elemental silicon (Si), carbon at a substitutional site neighboring a fluorine interstitial defect, charge 0, spin 1/2, about Cs symmetry, nucleus: F with 2 Si at 1.75 to 1.83 Å, part of the defect, 1.83 Å from the atom with the most spin by DD-PBE0 on HSE06 geometries (remark: this charge is never the stable one; probably depends on the cell's size) → local spin population from Voronoi analysis 0.018 electrons